First-principles data

Crystal	System	Functional	Remark	Infrared intensity per cell for polarization perpendicular to the surface [km/mol]
α-cristobalite SiO2(101) with 4.9 single silanols per nm²	band of the O-H stretch of weakly hydrogen-bonded OH bonded to Si (3 modes per cell) at the reacting site before the step Mg-O-H* + HfCl4 → Mg-O-HfCl3* + HCl (earlier: MgCp2 binds at O-H and loses Cp as CpH, then H2O replaces the grafted group's Cp with OH, releasing CpH), 1.6 nm² cell	r2SCAN+rVV10	not checked against measurements; other bonds also changed, which the equation doesn't show	27